DFT results

Task: estimate the transition-state theory on rev-vdW-DF2//r2SCAN+rVV10 (no better than guessing on published processes) result for the initial uptake of TiBr4 after the inhibitor (dimethylamino)trimethylsilane (100 Pa; a layer with a one-molecule gap in each cell wherever it stays, which leaves SiOCH with none) on bare Cu(111) versus methylated amorphous SiO2 (SiOCH model) with 2.8 Si-CH3 per nm² and 1.4 OH per nm² (precursor at 10 Pa) (remark: this method missed its lab check on sticking probabilities; first steps on ideal surfaces, not a film's selectivity; one patch of a glass that a learned potential made; the limits are for a further step that takes 1 s or no time; the slab may have a lower form; this approach missed its lab check on selectivity; uptake on Cu(111) is rough).
Answer: lower limit of log10 of the uptake-rate ratio Cu(111)/SiOCH at 250 °C 0.1, lower limit of log10 of the uptake-rate ratio Cu(111)/SiOCH at 400 °C -2.5, lower limit of log10 of the uptake-rate ratio Cu(111)/SiOCH at 550 °C -4.2, upper limit of log10 of the uptake rate on Cu(111) over that on SiOCH at 250 °C 4.6, upper limit of log10 of the uptake rate on Cu(111) over that on SiOCH at 400 °C 4.6 and upper limit of log10 of the uptake rate on Cu(111) over that on SiOCH at 550 °C 4.5